Simulation summary

* bare non-crystalline InGaZnO₄, surface Zn atom (bonded to 3 O; 3.0 Å below the surface's top heavy atom): r2SCAN on r2SCAN+rVV10 geometries (remark: one small patch, and a learned potential made the glass) Bader effective charge of zinc in the ground state 1.31 e, Bader charge of Zn with the core hole (hole charge included) 1.89 e
* hydroxylated wurtzite ZnO(0001) with a bridging OH density of 5.6 × 10¹⁴ cm⁻², surface Zn atom (bonded to 4 O; 1.2 Å below the adsorbate-free surface's top heavy atom; one of 3 alike) beside the adsorbed product of the step O-H* + GaEt3 → O-GaEt2* + C2H6, 0.92 nm⁻² coverage: r2SCAN on r2SCAN+rVV10 geometries (remark: the slab has an unscreened polarization field; the product may have lower forms) Bader effective charge of zinc in the ground state 1.29 e, Bader charge of Zn with the core hole (hole charge included) 1.85 e, spread of initial-state Zn 2p3/2 binding-energy shifts over like sites (maximum minus minimum) 0.33 eV